Simulation summary

compound  case  method  remark  result
gas-phase ligand-exchange reaction WHBr4 + SiH4 → WH2Br3 + SiH3Br  -  PBE0-D3(BJ)//ωB97X-D3(BJ)  not checked against measurements; strong spin-orbit coupling is left out  ΔH_rxn at 298 K 0.9 kJ mol⁻¹
the gas-phase ligand exchange Ni(acac)2 + SiCl4 → Ni(acac)Cl + SiCl3OC(CH3)(CHC(CH3)(O))  acac: acetylacetonate  PBE0-D3(BJ)//ωB97X-D3(BJ)  not checked against measurements; a ground state's spin is unsure  ΔH_rxn at 298 K 48.7 kJ mol⁻¹
protolysis Si(CH3)3(N(CH3)2) + PH3 → CH3N(CH3)Si(CH3)2PH2 + CH4 (gas phase)  -  r2SCAN-D4//ωB97X-D3(BJ)  -  ΔH_rxn at 298 K -30.2 kJ mol⁻¹
the gas-phase abstraction Mo((CH3)3CN)2Cl2 + CH3 → Mo((CH3)3CN)2Cl + CH3Cl  -  ωB97M-V//ωB97X-D3(BJ)  this method missed its lab check on transition metals' reaction enthalpies  ΔH_rxn at 298 K 45.7 kJ mol⁻¹; ΔG_rxn (100 °C, 1 bar) 37.5 kJ mol⁻¹; ΔG_rxn (200 °C, 1 bar) 35.5 kJ mol⁻¹; ΔG_rxn (300 °C, 1 bar) 33.9 kJ mol⁻¹; ΔG_rxn (400 °C, 1 bar) 32.4 kJ mol⁻¹
protonolysis reaction IrHF5(g) + H2(g) → IrH2F4(g) + HF(g)  -  r2SCAN-D4//ωB97X-D3(BJ)  the same calculation in ωB97M-V missed its lab check on transition metals' reaction enthalpies; a species has a lower, rearranged form; strong spin-orbit coupling is left out  ΔH_rxn at 298 K -81.4 kJ mol⁻¹
the gas-phase protolysis RuF5 + HBr → RuBrF4 + HF  -  ωB97M-V//ωB97X-D3(BJ)  this method missed its lab check on transition metals' reaction enthalpies  ΔH_rxn at 298 K -81.8 kJ mol⁻¹; ΔG_rxn (100 °C, 1 bar) -80.0 kJ mol⁻¹; ΔG_rxn (200 °C, 1 bar) -79.5 kJ mol⁻¹; ΔG_rxn (300 °C, 1 bar) -79.0 kJ mol⁻¹; ΔG_rxn (400 °C, 1 bar) -78.6 kJ mol⁻¹
gas-phase reaction CH2CCHNH2 → CH2CCH + NH2  -  RPBE//PBE0-D3(BJ)  not checked against measurements  enthalpy of reaction at 298 K 300.7 kJ mol⁻¹
protonolysis reaction SiHI2OH(g) + H2O(g) → SiI2(OH)2(g) + H2(g)  -  CCSD(T)//ωB97X-D3(BJ)  -  ΔH_rxn at 298 K -96.1 kJ mol⁻¹
gas-phase ligand exchange Ti(N(CH3)2)2Cl2 + Si2H6 → TiH(N(CH3)2)Cl2 + CH3N(CH3)SiH2SiH3  -  r2SCAN-D4//ωB97X-D3(BJ)  not checked against measurements  ΔH_rxn at 298 K 99.1 kJ mol⁻¹
gas-phase ligand-exchange reaction SnCl2 + SiH2I2 → SnClI + SiH2ClI  -  PW6B95-D3(BJ)//ωB97X-D3(BJ)  not checked against measurements  ΔH_rxn at 298 K -27.6 kJ mol⁻¹
gas-phase abstraction TaH3Cp2 + O → TaH2Cp2 + OH  -  r2SCAN-D4//ωB97X-D3(BJ)  the same calculation in ωB97M-V missed its lab check on transition metals' reaction enthalpies; strong spin-orbit coupling is left out  ΔH_rxn at 298 K -174.8 kJ mol⁻¹
ligand-exchange reaction SnCl4 + Al(N(CH3)2)3 → Sn(N(CH3)2)Cl3 + Al(N(CH3)2)2Cl in the gas phase  -  PBE0-D3(BJ)//ωB97X-D3(BJ)  not checked against measurements  ΔH_rxn at 298 K -20.6 kJ mol⁻¹
protonolysis reaction W(OH)Cl5(g) + H2O(g) → W(OH)2Cl4(g) + HCl(g)  -  CCSD(T)//ωB97X-D3(BJ)  the same calculation in ωB97M-V missed its lab check on transition metals' reaction enthalpies  ΔH_rxn at 298 K -26.2 kJ mol⁻¹
the gas-phase protolysis SiHCl2I + HI → SiHClI2 + HCl  -  ωB97M-V//ωB97X-D3(BJ)  -  ΔH_rxn at 298 K 18.9 kJ mol⁻¹; ΔG_rxn (100 °C, 1 bar) 19.7 kJ mol⁻¹; ΔG_rxn (200 °C, 1 bar) 20.1 kJ mol⁻¹; ΔG_rxn (300 °C, 1 bar) 20.5 kJ mol⁻¹; ΔG_rxn (400 °C, 1 bar) 21.0 kJ mol⁻¹
the gas-phase protolysis Ti(CH3)Cl3 + HCOOH → Ti(HCOO)Cl3 + CH4  -  PBE0-D3(BJ)//ωB97X-D3(BJ)  the same calculation in ωB97M-V missed its lab check on transition metals' reaction enthalpies  ΔH_rxn at 298 K -131.3 kJ mol⁻¹
gas-phase ligand-exchange reaction SiF2(CH2CH3)2 + Zn(C2H5)2 → SiF(CH2CH3)3 + Zn(C2H5)F  -  CCSD(T)//ωB97X-D3(BJ)  not checked against measurements  ΔH_rxn at 298 K 48.8 kJ mol⁻¹
gas-phase protolysis TiCpCl3 + HBr → TiCpBrCl2 + HCl  -  r2SCAN-D4//ωB97X-D3(BJ)  the same calculation in ωB97M-V missed its lab check on transition metals' reaction enthalpies  ΔH_rxn at 298 K -0.8 kJ mol⁻¹
the gas-phase oxidative addition Rh(acac) + GeH4 → RhH(GeH3)(acac)  acac: acetylacetonate  PBE0-D3(BJ)//ωB97X-D3(BJ)  the same calculation in ωB97M-V missed its lab check on transition metals' reaction enthalpies; a ground state's spin is unsure; a species has a lower, rearranged form; the bond is only partly broken in the product  ΔH_rxn at 298 K -154.1 kJ mol⁻¹
protonolysis reaction SnCl4 + CH3CH(CH3)OH → Sn(CH3CH(CH3)O)Cl3 + HCl in the gas phase  -  ωB97M-V//ωB97X-D3(BJ)  -  ΔH_rxn at 298 K 44.4 kJ mol⁻¹; ΔG_rxn (100 °C, 1 bar) 50.8 kJ mol⁻¹; ΔG_rxn (200 °C, 1 bar) 53.2 kJ mol⁻¹; ΔG_rxn (300 °C, 1 bar) 55.6 kJ mol⁻¹; ΔG_rxn (400 °C, 1 bar) 58.0 kJ mol⁻¹
gas-phase reaction cyclo[CH2CH2CHCHCHCHCHCH] → cyclo[CCHCH2CHCHCHCHCH] + H2  -  rev-vdW-DF2//PBE0-D3(BJ)  not checked against measurements; a species has a lower, rearranged form  enthalpy of reaction at 298 K 95.9 kJ mol⁻¹
the gas-phase ligand exchange ReF6 + SiH2I2 → ReF5I + SiH2FI  -  PBE0-D3(BJ)//ωB97X-D3(BJ)  not checked against measurements; strong spin-orbit coupling is left out  ΔH_rxn at 298 K -40.9 kJ mol⁻¹
protonolysis reaction RuCl4(g) + H2O2(g) → Ru(OOH)Cl3(g) + HCl(g)  -  ωB97M-V//ωB97X-D3(BJ)  this method missed its lab check on transition metals' reaction enthalpies; a ground state's spin is unsure  ΔH_rxn at 298 K -6.0 kJ mol⁻¹; ΔG_rxn (100 °C, 1 bar) -4.4 kJ mol⁻¹; ΔG_rxn (200 °C, 1 bar) -4.2 kJ mol⁻¹; ΔG_rxn (300 °C, 1 bar) -4.2 kJ mol⁻¹; ΔG_rxn (400 °C, 1 bar) -4.4 kJ mol⁻¹
vapor-phase conversion of RuH2(PF3)3 into RuH3(NH2)(PF3)3 via NH3 oxidative addition  -  PBE0-D3(BJ)//ωB97X-D3(BJ)  the same calculation in ωB97M-V missed its lab check on transition metals' reaction enthalpies; a species has a lower, rearranged form; a species is a high-lying triplet, not what would really form  ΔH_rxn at 298 K 258.0 kJ mol⁻¹
gas-phase reaction MoO2Br2 + Si(NH2)(OSiH3)3 → MoO(OSi(OSiH3)3)(NH2)Br2  second reactant: a molecular model of an amino group on oxide; surface modeled: silicon oxynitride  PBE0-D3(BJ)//ωB97X-D3(BJ)  not checked against measurements; the new group bends back onto the metal, which a surface may not allow  ΔH_rxn at 298 K -50.3 kJ mol⁻¹
the gas-phase insertion TaCl5 + GeH2 → Ta(GeH2Cl)Cl4  -  PW6B95-D3(BJ)//ωB97X-D3(BJ)  the same calculation in ωB97M-V missed its lab check on transition metals' reaction enthalpies; the bond is only partly broken in the product  ΔH_rxn at 298 K -148.0 kJ mol⁻¹
gas-phase abstraction Mo(PhEt)2 + OH → Mo(cyclo[C(CH2CH2)CHCHCHCHCH])(PhEt) + H2O  PhEt: ethylbenzene  PBE0-D3(BJ)//ωB97X-D3(BJ)  the same calculation in ωB97M-V missed its lab check on transition metals' reaction enthalpies  ΔH_rxn at 298 K -68.7 kJ mol⁻¹
gas-phase abstraction Ru(cod)(CO)3 + OH → Ru(cyclo[CH2CH2CHCHCH2CHCHCH])(CO)3 + H2O  cod: 1,5-cyclooctadiene  r2SCAN-D4//ωB97X-D3(BJ)  the same calculation in ωB97M-V missed its lab check on transition metals' reaction enthalpies  ΔH_rxn at 298 K -141.7 kJ mol⁻¹
the gas-phase protolysis Mo(OH)3F3 + H2O → Mo(OH)4F2 + HF  -  ωB97M-V//ωB97X-D3(BJ)  this method missed its lab check on transition metals' reaction enthalpies  ΔH_rxn at 298 K 25.2 kJ mol⁻¹; ΔG_rxn (100 °C, 1 bar) 25.1 kJ mol⁻¹; ΔG_rxn (200 °C, 1 bar) 25.0 kJ mol⁻¹; ΔG_rxn (300 °C, 1 bar) 24.7 kJ mol⁻¹; ΔG_rxn (400 °C, 1 bar) 24.3 kJ mol⁻¹
gas-phase abstraction SiH(N(CH3)2)3 + NH2 → Si(N(CH3)2)3 + NH3  -  r2SCAN-D4//ωB97X-D3(BJ)  -  ΔH_rxn at 298 K -57.3 kJ mol⁻¹
vapor-phase conversion of Pt(CH3)2(CO)2 into PtH(CH3)2Br(CO)2 via HBr oxidative addition  -  ωB97M-V//ωB97X-D3(BJ)  this method missed its lab check on transition metals' reaction enthalpies; the path may end in a higher isomer of the product  ΔH_rxn at 298 K -3.9 kJ mol⁻¹; ΔG_rxn (100 °C, 1 bar) 50.9 kJ mol⁻¹; ΔG_rxn (200 °C, 1 bar) 66.0 kJ mol⁻¹; ΔG_rxn (300 °C, 1 bar) 81.2 kJ mol⁻¹; ΔG_rxn (400 °C, 1 bar) 96.3 kJ mol⁻¹
gas-phase oxidative addition Ru(dmbd)(CO)2 + CH3OH → RuH(CH3O)(dmbd)(CO)2  dmbd: 2,3-dimethylbutadiene  r2SCAN-D4//ωB97X-D3(BJ)  the same calculation in ωB97M-V missed its lab check on transition metals' reaction enthalpies; a species has a lower, rearranged form  ΔH_rxn at 298 K -11.3 kJ mol⁻¹
gas-phase ligand exchange Rh(hfac)(CO)2 + SiH(CH3)3 → RhH(CO)2 + Si(CH3)3(OC(CF3)(CHC(CF3)(O)))  hfac: hexafluoroacetylacetonate  r2SCAN-D4//ωB97X-D3(BJ)  not checked against measurements  ΔH_rxn at 298 K 104.5 kJ mol⁻¹